Computed values

Calculations on TaCuAl [I4mm] with PET-OMAD-S (machine-learned potential) yield a cell volume per atom of 14.5 Å³/atom.